Simulation summary

compound	space group	case	method	remark	result
MgBeTe2	P-4m2	electron carriers	HSE06 with spin–orbit coupling	-	maximum PF/τ at 300 K 11 ×10¹⁰ W/(m K² s); maximum PF/τ at 600 K 33 ×10¹⁰ W/(m K² s); maximum PF/τ at 900 K 72 ×10¹⁰ W/(m K² s)
monoclinic Cu2GeS3	Cc	holes	HSE06 with spin–orbit coupling	-	maximum PF/τ at 300 K 15 ×10¹⁰ W/(m K² s); maximum PF/τ at 600 K 40 ×10¹⁰ W/(m K² s); maximum PF/τ at 900 K 61 ×10¹⁰ W/(m K² s)
Ti9SnO20	C2/m	electron carriers	HSE06 with spin–orbit coupling	-	maximum PF/τ at 300 K 25 ×10¹⁰ W/(m K² s); maximum PF/τ at 600 K 40 ×10¹⁰ W/(m K² s); maximum PF/τ at 900 K 45 ×10¹⁰ W/(m K² s)
Al2Si2O7	C2/m	free holes	HSE06 with spin–orbit coupling	-	maximum PF/τ at 300 K 24 ×10¹⁰ W/(m K² s); maximum PF/τ at 600 K 31 ×10¹⁰ W/(m K² s); maximum PF/τ at 900 K 33 ×10¹⁰ W/(m K² s)
La3Si3Cl2	C2/m	electron carriers	r2SCAN with spin–orbit coupling	The undoped crystal's own electrons and holes change the coefficient by 10 μV/K or more up to 10²¹ per cm³ at 300 K, up to 10²¹ at 600 K and up to 10²¹ at 900 K, and the second set's often at heavier doping and lower temperature too. Those values hang on the overlap, and on giving electrons and holes the same relaxation time. r2SCAN can close a real gap. HSE06 gives these bands no gap	maximum PF/τ at 300 K 0.25 ×10¹⁰ W/(m K² s); maximum PF/τ at 600 K 2.0 ×10¹⁰ W/(m K² s); maximum PF/τ at 900 K 5.7 ×10¹⁰ W/(m K² s)
Fe3Al2Si3	P-1	electron carriers	r2SCAN with spin–orbit coupling	The undoped crystal's own electrons and holes change the coefficient by 10 μV/K or more up to 10¹⁸ per cm³ at 300 K, up to 10²⁰ at 600 K and up to 10²¹ at 900 K, and the second set's often at heavier doping and lower temperature too. Those values, of which some even have their sign reversed, hang on the gap, and on giving electrons and holes the same relaxation time. HSE06 gives these bands a gap of 1.00 eV	maximum PF/τ at 300 K 17 ×10¹⁰ W/(m K² s); maximum PF/τ at 600 K 24 ×10¹⁰ W/(m K² s); maximum PF/τ at 900 K 26 ×10¹⁰ W/(m K² s)
stephanite (Ag5SbS4)	-	free holes	HSE06 with spin–orbit coupling	-	maximum PF/τ at 300 K 12 ×10¹⁰ W/(m K² s); maximum PF/τ at 600 K 23 ×10¹⁰ W/(m K² s); maximum PF/τ at 900 K 31 ×10¹⁰ W/(m K² s)
Mg2AlTaN4	Pmn2_1	electron carriers	HSE06 with spin–orbit coupling	-	maximum PF/τ at 300 K 5.8 ×10¹⁰ W/(m K² s); maximum PF/τ at 600 K 18 ×10¹⁰ W/(m K² s); maximum PF/τ at 900 K 31 ×10¹⁰ W/(m K² s)
Zn2TiO4	Imma	electron carriers	HSE06 with spin–orbit coupling	-	largest ratio of power factor to scattering time at 300 K with a thermopower of at least 100 μV/K in magnitude 4.4 ×10¹⁰ W/(m K² s)
Bi3AlO6	Cmc21	holes	r2SCAN with spin–orbit coupling	-	maximum PF/τ at 300 K 15 ×10¹⁰ W/(m K² s); maximum PF/τ at 600 K 25 ×10¹⁰ W/(m K² s); maximum PF/τ at 900 K 28 ×10¹⁰ W/(m K² s)
Tl2HgSnSe4	I-42m	electron carriers	r2SCAN with spin–orbit coupling	The undoped crystal's own electrons and holes change the coefficient by 10 μV/K or more up to 10¹⁸ per cm³ at 900 K, and the second set's often at heavier doping and lower temperature too. Those values hang on the gap, and on giving electrons and holes the same relaxation time. r2SCAN usually makes a gap too narrow. HSE06 gives these bands a gap of 0.91 eV	maximum PF/τ at 300 K 12 ×10¹⁰ W/(m K² s); maximum PF/τ at 600 K 36 ×10¹⁰ W/(m K² s); maximum PF/τ at 900 K 57 ×10¹⁰ W/(m K² s)
Na2SO4	Cmcm	free holes	r2SCAN with spin–orbit coupling	-	maximum PF/τ at 300 K 7.4 ×10¹⁰ W/(m K² s); maximum PF/τ at 600 K 15 ×10¹⁰ W/(m K² s); maximum PF/τ at 900 K 17 ×10¹⁰ W/(m K² s)
BiCdO2Cl	P2_1/m	electron carriers	HSE06 with spin–orbit coupling	-	largest ratio of power factor to scattering time at 600 K with a thermopower of at least 100 μV/K in magnitude 18 ×10¹⁰ W/(m K² s)
CaTiSi2O7	C2	free holes	HSE06 with spin–orbit coupling	-	maximum PF/τ at 300 K 11 ×10¹⁰ W/(m K² s); maximum PF/τ at 600 K 19 ×10¹⁰ W/(m K² s); maximum PF/τ at 900 K 21 ×10¹⁰ W/(m K² s)
rock-salt SmBi	-	free holes	r2SCAN with spin–orbit coupling	The undoped crystal's own electrons and holes change the coefficient by 10 μV/K or more up to 10²¹ per cm³ at 300 K, up to 10²¹ at 600 K and up to 10²¹ at 900 K, and the second set's often at heavier doping and lower temperature too. Those values, of which some even have their sign reversed, hang on the overlap, and on giving electrons and holes the same relaxation time. r2SCAN can close a real gap. In the DFT code and without spin-orbit coupling, HSE06 gives these bands no gap	maximum PF/τ at 300 K 0.020 ×10¹⁰ W/(m K² s); maximum PF/τ at 600 K 0.44 ×10¹⁰ W/(m K² s); maximum PF/τ at 900 K 1.3 ×10¹⁰ W/(m K² s)
Ca4SnSe5	C2/m	electrons	r2SCAN with spin–orbit coupling	-	maximum PF/τ at 300 K 11 ×10¹⁰ W/(m K² s); maximum PF/τ at 600 K 30 ×10¹⁰ W/(m K² s); maximum PF/τ at 900 K 49 ×10¹⁰ W/(m K² s)
BaRh2Si9	C2/c	free holes	r2SCAN with spin–orbit coupling	The undoped crystal's own electrons and holes change the coefficient by 10 μV/K or more up to 10¹⁹ per cm³ at 300 K, up to 10²⁰ at 600 K and up to 10²⁰ at 900 K, and the second set's often at heavier doping and lower temperature too. Those values hang on the gap, and on giving electrons and holes the same relaxation time. HSE06 gives these bands a gap of 0.33 eV	maximum PF/τ at 300 K 20 ×10¹⁰ W/(m K² s); maximum PF/τ at 600 K 42 ×10¹⁰ W/(m K² s); maximum PF/τ at 900 K 50 ×10¹⁰ W/(m K² s)
Sr3SnTe4	P4/mmm	holes	HSE06 with spin–orbit coupling	-	largest ratio of power factor to scattering time at 300 K with a thermopower of at least 100 μV/K in magnitude 8.7 ×10¹⁰ W/(m K² s); largest ratio of power factor to scattering time at 600 K with a thermopower of at least 100 μV/K in magnitude 17 ×10¹⁰ W/(m K² s)
CuAu-ordered CuInS2	P-4m2	electrons	HSE06 with spin–orbit coupling	-	maximum PF/τ at 300 K 1.5 ×10¹⁰ W/(m K² s); maximum PF/τ at 600 K 4.1 ×10¹⁰ W/(m K² s); maximum PF/τ at 900 K 7.5 ×10¹⁰ W/(m K² s)
BiAsS3	Pnma	electron carriers	r2SCAN with spin–orbit coupling	The undoped crystal's own electrons and holes change the coefficient by 10 μV/K or more up to 10¹⁸ per cm³ at 900 K, and the second set's often at heavier doping and lower temperature too. Those values hang on the gap, and on giving electrons and holes the same relaxation time. r2SCAN usually makes a gap too narrow. HSE06 gives these bands a gap of 1.29 eV	maximum PF/τ at 300 K 8.5 ×10¹⁰ W/(m K² s); maximum PF/τ at 600 K 17 ×10¹⁰ W/(m K² s); maximum PF/τ at 900 K 23 ×10¹⁰ W/(m K² s)
CuTaO3	C2/m	free holes	HSE06 with spin–orbit coupling	The holes are so heavy that they may hop rather than move in bands, which the calculation assumes	maximum PF/τ at 300 K 3.5 ×10¹⁰ W/(m K² s); maximum PF/τ at 600 K 3.5 ×10¹⁰ W/(m K² s); maximum PF/τ at 900 K 4.0 ×10¹⁰ W/(m K² s)
cubic perovskite RbMgF3	Pm-3m	electron carriers	r2SCAN with spin–orbit coupling	-	maximum PF/τ at 300 K 2.9 ×10¹⁰ W/(m K² s); maximum PF/τ at 600 K 8.1 ×10¹⁰ W/(m K² s); maximum PF/τ at 900 K 15 ×10¹⁰ W/(m K² s)
C2H4AgN5O5	Cc	electron carriers	r2SCAN with spin–orbit coupling	The electrons are so heavy that they may hop rather than move in bands, which the calculation assumes	maximum PF/τ at 300 K 4.9 ×10¹⁰ W/(m K² s); maximum PF/τ at 600 K 5.9 ×10¹⁰ W/(m K² s); maximum PF/τ at 900 K 5.8 ×10¹⁰ W/(m K² s)
TiSe5	Cmcm	electron carriers	r2SCAN with spin–orbit coupling	The undoped crystal's own electrons and holes change the coefficient by 10 μV/K or more up to 10¹⁹ per cm³ at 300 K, up to 10²⁰ at 600 K and up to 10²⁰ at 900 K, and the second set's often at heavier doping and lower temperature too. Those values hang on the gap, and on giving electrons and holes the same relaxation time. r2SCAN usually makes a gap too narrow. HSE06 gives these bands a gap of 0.13 eV	maximum PF/τ at 300 K 36 ×10¹⁰ W/(m K² s); maximum PF/τ at 600 K 69 ×10¹⁰ W/(m K² s); maximum PF/τ at 900 K 94 ×10¹⁰ W/(m K² s)